{"formula": "(112)-oriented monoclinic CaO₈P₂Si surface", "sg": "C2/m, monoclinic", "case": "O termination above O and P", "xc": "r2SCAN", "O surface-atom displacement along the outward normal, referenced to the slab center [Å]": 0.68}
{"formula": "ZrRu3C", "sg": "Pm-3m", "case": "(111) surface, ending in half a plane of C over ZrRu3", "xc": "r2SCAN", "C surface-atom displacement along the outward normal, referenced to the slab center [Å]": -0.16}
{"formula": "MoSi2-type Ti2Pd", "sg": "I4/mmm", "case": "(001) surface, ending in half a plane of Pd over Ti", "xc": "r2SCAN", "Pd surface-atom displacement along the outward normal, referenced to the slab center [Å]": -0.20}
{"formula": "(100)-oriented orthorhombic GaNi₂Tm₆ surface", "sg": "Immm, orthorhombic", "case": "Tm termination above Tm and Tm₂Ni₂Ga", "xc": "r2SCAN", "Tm surface-atom displacement along the outward normal, referenced to the slab center [Å]": -0.42}